Computed values

| Compound | Space group | System | Theory | Substitution energy [eV] |
|---|---|---|---|---|
| FeGa | R-3m | Mg substituting for Ga (site 1 of 3), 1 in 13 | DFT-r2SCAN | 1.46 |